Formula & Space group & Case & Functional & Remark & Result \\
\hline
Li2SrSiO4 & P3121 & holes & r2SCAN + SOC & The holes are so heavy that they may hop rather than move in bands, which the calculation assumes & S at carrier concentration 1e+18 cm⁻³ and T = 900 K 887 μV/K; S at carrier concentration 1e+19 cm⁻³ and T = 900 K 689 μV/K; S at carrier concentration 1e+20 cm⁻³ and T = 900 K 490 μV/K; S at carrier concentration 1e+21 cm⁻³ and T = 900 K 295 μV/K \\
KBaPO4 & Pnma & - & r2SCAN & - & single-axis rms displacement u$_{rms}$ (K, 298 K) 0.130 angstrom; single-axis rms displacement u$_{rms}$ (Ba, 298 K) 0.090 angstrom; single-axis rms displacement u$_{rms}$ (P, 298 K) 0.081 angstrom; single-axis rms displacement u$_{rms}$ (O, 298 K) 0.114 angstrom \\
AsLi$_{3}$ & P6$_{3}$/mmc, No. 194 & - & HSE06 + SOC & - & intrinsic Seebeck coefficient along the a axis at 600 K -265 μV/K; intrinsic Seebeck coefficient along the a axis at 900 K -184 μV/K; S$_{c}$ (undoped, 600 K) -842 μV/K; S$_{c}$ (undoped, 900 K) -595 μV/K \\
S$_{3}$SrTe & Pna2$_{1}$, No. 33 & for T = 300 K & r2SCAN+rVV10 & - & cutoff frequency for 50% of the phonon heat transport 31 1/cm; cutoff frequency for 90% of the phonon heat transport 196 1/cm \\
kesterite-type Cu$_{2}$Se$_{4}$SnZn & - & hole transport & r2SCAN + SOC & The undoped crystal's own electrons and holes change the coefficient by 10 μV/K or more up to 10¹⁹ per cm³ at 300 K, up to 10²⁰ at 600 K and up to 10²⁰ at 900 K, and the second set's often at heavier doping and lower temperature too. Those values, of which some even have their sign reversed, hang on the gap, and on giving electrons and holes the same relaxation time. r2SCAN usually makes a gap too narrow. HSE06 gives these bands a gap of 0.75 eV & S at carrier concentration 1e+18 cm⁻³ and T = 300 K -22 μV/K; S at carrier concentration 1e+19 cm⁻³ and T = 300 K 273 μV/K; S at carrier concentration 1e+20 cm⁻³ and T = 300 K 162 μV/K; S at carrier concentration 1e+21 cm⁻³ and T = 300 K 65 μV/K \\
AuLaSb & P6$_{3}$/mmc, No. 194 & - & r2SCAN+rVV10 & - & La phonon band center 107 1/cm; Au phonon band center 72 1/cm; Sb phonon band center 118 1/cm \\
Ba4ZrN4 & P-1 & - & r2SCAN + SOC & The undoped crystal's own electrons and holes change the coefficient by 10 μV/K or more up to 10¹⁸ per cm³ at 900 K, and the second set's often at heavier doping and lower temperature too. Those values hang on the gap, and on giving electrons and holes the same relaxation time. r2SCAN usually makes a gap too narrow. HSE06 gives these bands a gap of 1.84 eV & undoped Seebeck coefficient at 600 K in the density-of-states scattering model -704 μV/K; undoped Seebeck coefficient at 900 K in the density-of-states scattering model -562 μV/K \\
santarosaite (B$_{2}$CuO$_{4}$) & - & - & r2SCAN & - & single-axis rms displacement u$_{rms}$ (Cu, 0 K) 0.038 angstrom; single-axis rms displacement u$_{rms}$ (B, 0 K) 0.048 angstrom; single-axis rms displacement u$_{rms}$ (O, 0 K) 0.048 angstrom \\
GaGeS & R$\bar{3}$m, No. 166 & - & r2SCAN+rVV10 & - & Ga phonon band center 167 1/cm; Ge phonon band center 209 1/cm; S phonon band center 239 1/cm \\
La$_{4}$O$_{4}$S$_{3}$ & Amm2, No. 38 & - & r2SCAN & - & high-frequency dielectric constant ε$_{∞}$ 5.35; ε$_{0}$ − ε$_{∞}$ 12.5; refractive index 2.31; optical anisotropy Δn 0.382; R (below E$_{g}$) 0.157; clamped-ion polarisability 31.2 Å³ per formula unit \\
CsCl-type CoSi & Pm-3m & at 600 K & r2SCAN & These force constants put the top of the spectrum at 397 cm⁻¹, where frozen waves give 421, so the fit is doubtful; metallic, and in good metals electrons carry most of the heat; the lattice part leaves out scattering by electrons, so may be too high & κ$_{L}$ 5.1 W/mK; monoisotopic lattice thermal conductivity 5.1 W/mK; lattice thermal conductivity of a polycrystal with 100 nm grains 4.6 W/mK; phonon thermal diffusivity 1.3 mm²/s; volumetric heat capacity at constant volume 3.79 MJ/(m³ K); heat-capacity-weighted phonon–phonon linewidth in per cent of frequency 3.1 \\
Al8SbAs7 & F-43m & - & r2SCAN & - & electron polaron coupling constant α 0.191; polaron binding energy for electrons 9.2 meV; electron polaron mass 0.28 mₑ; hole Fröhlich parameter α$_{h}$ 0.266; hole polaron binding energy 13 meV; m$_{pol}$ (holes) 0.55 mₑ \\
CrVO4-type InPO4 & Cmcm & at 300 K & r2SCAN & - & third-order anharmonic force in classically sampled thermal configurations as a percent of the harmonic force 12; four-phonon scattering as a percentage of all scattering of heat-carrying phonons 6; wave-like tunneling share of κ$_{L}$ in percent 2 \\
CaPdTe & P6$_{3}$/mmc, No. 194 & hole transport & HSE06 + SOC & - & S at carrier concentration 1e+18 cm⁻³ and T = 300 K 231 μV/K; S at carrier concentration 1e+19 cm⁻³ and T = 300 K 93 μV/K; S at carrier concentration 1e+20 cm⁻³ and T = 300 K 49 μV/K \\
Mg$_{3}$N$_{2}$ & R$\bar{3}$c, No. 167 & for T = 600 K & r2SCAN & - & intragranular κ$_{lat}$ along the a axis (grain size 100 nm) 6.0 W/mK; lattice thermal conductivity along the b axis within a single 100 nm grain 6.0 W/mK; lattice thermal conductivity along the c axis within a single 100 nm grain 6.6 W/mK \\
A-site-ordered spinel Cr$_{4}$FeLiO$_{8}$ & - & for T = 600 K & r2SCAN+U & - & median MFP of heat-carrying phonons 79 nm; median group velocity of heat-carrying phonons 4.0 km s⁻¹; κ-weighted median phonon relaxation time 16 ps \\
AlAs$_{3}$Ca$_{3}$ & Pnma, No. 62 & - & r2SCAN & - & linear strain along a (%) per 1% increase in volume 0.39; per cent change in b-axis length for a unit-cell volume change of 1 per cent 0.22; Δc/c (%) per 1% ΔV/V 0.39 \\
Ba3NdRu2O9 & P63/m & - & r2SCAN & - & phonon free energy F$_{ph}$(50 K) 53 meV/atom; phonon free energy F$_{ph}$(100 K) 50 meV/atom; phonon free energy F$_{ph}$(200 K) 36 meV/atom; phonon free energy F$_{ph}$(298 K) 13 meV/atom; phonon free energy F$_{ph}$(600 K) -95 meV/atom; phonon free energy F$_{ph}$(1000 K) -295 meV/atom \\
K$_{2}$MnO$_{11}$U$_{3}$ & R$\bar{3}$c, No. 167 & for T = 600 K & r2SCAN+U & - & lattice thermal conductivity (κ$_{l}$) along [100] 1.4 W/mK; κ$_{L}$,b 1.4 W/mK; κ$_{lat}$ (c axis) 1.4 W/mK \\
Ni3GeSe2S2 & C2 & - & r2SCAN & - & averaged Ni self-IFC 112 N/m; averaged Ge self-IFC 179 N/m; averaged Se self-IFC 143 N/m; averaged S self-IFC 161 N/m \\
Ba$_{3}$Mo$_{2}$O$_{9}$ & R$\bar{3}$c, No. 167 & electrons as charge carriers & HSE06 + SOC & - & S at carrier concentration 1e+18 cm⁻³ and T = 600 K -767 μV/K; S at carrier concentration 1e+19 cm⁻³ and T = 600 K -568 μV/K; S at carrier concentration 1e+20 cm⁻³ and T = 600 K -369 μV/K; S at carrier concentration 1e+21 cm⁻³ and T = 600 K -169 μV/K \\
AsHoO$_{4}$ & I4$_{1}$/amd, No. 141 & hole transport & r2SCAN + SOC & - & S at carrier concentration 1e+18 cm⁻³ and T = 600 K 837 μV/K; S at carrier concentration 1e+19 cm⁻³ and T = 600 K 639 μV/K; S at carrier concentration 1e+20 cm⁻³ and T = 600 K 441 μV/K; S at carrier concentration 1e+21 cm⁻³ and T = 600 K 247 μV/K \\
AsO$_{3}$Sr & P1, No. 1 & for T = 300 K & r2SCAN & - & third-order anharmonic force in classically sampled thermal configurations as a percent of the harmonic force 16; four-phonon scattering as a percentage of all scattering of heat-carrying phonons 25; wave-like tunneling share of κ$_{L}$ in percent 27 \\
Ir & P6$_{3}$/mmc, No. 194 & - & r2SCAN & - & Drude plasma frequency 8.9 eV; r.m.s. band velocity at the Fermi level 0.67 ×10⁶ m/s; logarithmic average phonon frequency ω$_{log}$ 17 meV; ħω̄_2 18 meV; EPC constant λ × second moment of the phonon energy ⟨ω²⟩ 160 meV²; median phonon energy weighted by α²F(ω)/ω 17 meV \\
Sr2PdO3 & Immm & electrons & HSE06 + SOC & - & largest ratio of power factor to scattering time at 300 K 27 ×10¹⁰ W/(m K² s); largest ratio of power factor to scattering time at 600 K 54 ×10¹⁰ W/(m K² s); largest ratio of power factor to scattering time at 900 K 78 ×10¹⁰ W/(m K² s) \\
O$_{12}$P$_{4}$RbSm & C2/c, No. 15 & for T = 300 K & r2SCAN & - & cutoff frequency for 50% of the phonon heat transport 52 1/cm; cutoff frequency for 90% of the phonon heat transport 331 1/cm \\
wurtz-stannite Cu$_{2}$S$_{4}$SiZn & - & electrons as charge carriers & HSE06 + SOC & - & (PF/τ)_max (300 K, abs(S) ≥ 100 μV/K) 2.1 ×10¹⁰ W/(m K² s); (PF/τ)_max (600 K, abs(S) ≥ 100 μV/K) 29 ×10¹⁰ W/(m K² s) \\
Ag$_{3}$C$_{6}$CoN$_{6}$ & P$\bar{3}$1m, No. 162 & - & r2SCAN & - & averaged Ag self-IFC 132 N/m; averaged Co self-IFC 609 N/m; averaged C self-IFC 758 N/m; averaged N self-IFC 689 N/m \\
PdCuAsO & P4/nmm & - & r2SCAN & - & net magnetic moment μ 0.00 μB per atom \\
AgInSnSe4 & I-4 & at 600 K & r2SCAN+rVV10 & - & third-order anharmonic force in classically sampled thermal configurations as a percent of the harmonic force 29; four-phonon scattering as a percentage of all scattering of heat-carrying phonons 30; wave-like tunneling share of κ$_{L}$ in percent 10 \\
Mn$_{2}$O$_{14}$Pr$_{3}$Sb$_{3}$ & R$\bar{3}$m, No. 166 & - & HSE06 & - & high-frequency dielectric constant ε$_{∞}$ 3.96; refractive index 1.99; optical anisotropy Δn 0.004; R (below E$_{g}$) 0.110; clamped-ion polarisability 34.5 Å³ per formula unit \\
Rb$_{2}$S$_{5}$Th$_{2}$ & Cmce, No. 64 & for T = 600 K & r2SCAN+rVV10 & - & median MFP of heat-carrying phonons 14 nm; median group velocity of heat-carrying phonons 2.2 km s⁻¹; κ-weighted median phonon relaxation time 6.1 ps \\